Calculated properties

At the HISS level, an O vacancy with added 2 H near the interface of amorphous Al2O3 on amorphous SiO2 (5.2 Å into the amorphous Al2O3 from interface 1) (remark: one site in one model; not checked against measurements) shows a total binding energy with respect to 2 isolated H atoms (positive = stable), with the charge state held at 0 of 6.02 eV and an Eb relative to 2 free H atoms (positive if bound), EF at the CBM of a-Al2O3 of 4.73 eV.
At the hybrid DFT (HSE06) level, V_O + 2 H near the a-HfO2/a-SiO2 interface (z = 2.0 Å into amorphous HfO2, with z = 0 at interface 1) (remark: one site in one model; not checked against measurements) shows a total binding energy with respect to 2 isolated H atoms (positive = stable), with the charge state held at 0 of 5.35 eV and an Eb relative to 2 free H atoms (positive if bound), EF at the CBM of a-HfO2 of 3.73 eV.
According to hybrid DFT (HSE06), an O vacancy with added 2 H near the interface of HfSiO4 on Si(001) (0.4 Å into the amorphous HfSiO4 from interface 1, the upper (001) face of Si against HfSiO4) (remark: one site in one model; the passivant doesn't stay bonded at the defect; not checked against measurements) has a total binding energy with respect to 2 isolated H atoms (positive = stable), with the charge state held at 0 of 4.42 eV, a binding energy relative to 2 free H atoms (positive if bound), Fermi level at mid-gap of Si of 4.42 eV and a binding energy relative to 2 atomic H (positive if bound), EF = E_VBM + Eg of Si of 4.42 eV.
According to hybrid DFT (HSE06), an N vacancy with 2 H atoms added near the interface between SiO2 and the polar faces of GaN (interface 1 (SiO2 on Ga-polar GaN(0001)), 1.3 Å into the GaN) (remark: one site in one model; the defect moves or rebonds away from this site; includes a wider rearrangement of the stack; its depth differs with its charge; not checked against measurements) has a total binding energy with respect to 2 isolated H atoms (positive = stable), with the charge state held at +1 of 5.43 eV.
At the DFT (r2SCAN) level, V_In + 2 H near the a-HfO2/a-In2O3 interface (z = 0.8 Å into amorphous In2O3, with z = 0 at interface 1) (remark: one site in one model; the carrier is trapped on other atoms nearby; not checked against measurements) shows a total binding energy with respect to 2 isolated H atoms (positive = stable), with the charge state held at 0 of 9.15 eV.
At the DFT (r2SCAN) level, a Ga vacancy with added 2 H near the interface of Al2O3 on As-terminated In0.5Ga0.5As(001) (5.4 Å deep in In0.5Ga0.5As, interface 1, top As-terminated In0.5Ga0.5As(001)/Al2O3 interface) (remark: one site in one model; not checked against measurements) shows a total binding energy with respect to 2 isolated H atoms (positive = stable), with the charge state held at -1 of 5.82 eV.
At the HISS level, a complex of one oxygen vacancy and 2 hydrogen atoms near the interface of Al2O3 on GaN(0001) (1.1 Å inside the a-Al2O3 layer, measured from interface 1 with the Ga-face (0001) of GaN) (remark: one site in one model; includes a wider rearrangement of the stack; not checked against measurements) shows a total binding energy with respect to 2 isolated H atoms (positive = stable), with the charge state held at +1 of 4.17 eV.
At the DFT (r2SCAN) level, V_O + 2 H near the a-HfO2/a-Al2O3 interface (z = 0.1 Å into amorphous Al2O3, with z = 0 at interface 1) (remark: one site in one model; includes a wider rearrangement of the stack; not checked against measurements) shows a total binding energy with respect to 2 isolated H atoms (positive = stable), with the charge state held at +1 of 4.54 eV, a total binding energy with respect to 2 isolated H atoms (positive = stable), with the charge state held at 0 of 6.19 eV and an Eb relative to 2 free H atoms (positive if bound), EF at the CBM of a-HfO2 of 6.19 eV.
At the hybrid DFT (HSE06) level, a complex of one oxygen vacancy and 2 hydrogen atoms near the interface of HfO2 on GaN(0001) (0.8 Å inside the a-HfO2 layer, measured from interface 1 with the Ga-face (0001) of GaN) (remark: one site in one model; includes a wider rearrangement of the stack; a lower structure may be missing; the passivant doesn't stay bonded at the defect; not checked against measurements) shows a binding energy w.r.t. 2 gas-phase H atoms (positive when bound), Fermi level at the valence band edge of GaN of 8.22 eV.
At the HISS level, a Si vacancy with added 2 H near the interface of HfO2/SiO2 on Si0.75Ge0.25(001) strained to Si (distance into Si0.75Ge0.25 from interface 1: 3.1 Å (upper (001) face of Si0.75Ge0.25, SiO2 overlayer)) (remark: one site in one model; not checked against measurements) shows a total binding energy with respect to 2 isolated H atoms (positive = stable), with the charge state held at 0 of 6.76 eV and a binding energy w.r.t. 2 gas-phase H atoms (positive when bound), Fermi level at the valence band edge of Si0.75Ge0.25 of 6.65 eV.
According to hybrid DFT (HSE06), an O vacancy plus 2 H close to the interface between SiO2 and 4H-polytype SiC(11-20) (z = 0.6 Å into amorphous SiO2, with z = 0 at interface 1) (remark: one site in one model; the passivant doesn't stay bonded at the defect; the defect moves or rebonds away from this site; not checked against measurements) has a total binding energy with respect to 2 isolated H atoms (positive = stable), with the charge state held at +1 of 6.87 eV and a binding energy (positive if bound) relative to 2 free H atoms (Fermi level at the VBM of 4H-SiC) of 6.87 eV.
At the hybrid DFT (HSE06) level, an O vacancy with added 2 H near the interface of Si4O5N2 on Si(001) (1.5 Å into the amorphous Si4O5N2 from interface 1) (remark: one site in one model; not checked against measurements) shows a total binding energy with respect to 2 isolated H atoms (positive = stable), with the charge state held at 0 of 4.66 eV, a binding energy relative to 2 free H atoms (positive if bound), Fermi level at the VBM of Si of 4.66 eV, a binding energy relative to 2 free H atoms (positive if bound), Fermi level at mid-gap of Si of 4.66 eV and a binding energy relative to 2 atomic H (positive if bound), EF = E_VBM + Eg of Si of 4.66 eV.
According to DFT (r2SCAN), V_O + 2 H near the a-La2O3/a-SiO2 interface (z = 1.8 Å into amorphous La2O3, with z = 0 at interface 1) (remark: one site in one model; a lower electronic state wasn't relaxed; not checked against measurements) has a total binding energy with respect to 2 isolated H atoms (positive = stable), with the charge state held at 0 of 7.12 eV and an Eb relative to 2 free H atoms (positive if bound), EF at the CBM of a-La2O3 of 7.34 eV.